Computed values

When Si₂H₆ adsorbed on Mo(110) already carrying 10.7 O adatoms per square nanometre (1.12 nm² of surface per periodic cell) is calculated with rev-vdW-DF2 (remark: the layer rearranges into a higher form than its reference, and a lower one may exist; an adsorbate has partly split; an adsorbed state may be short-lived; it may split as it lands; the layer has a lower arrangement that the search missed), the shortest bond from adsorbate Si to surface Mo is 2.57 Å, the shortest bond from adsorbate H to surface Mo is 1.88 Å, the longest Si-H bond length within the adsorbate is 1.66 Å and the Si-Si bond length within the adsorbate is 2.79 Å.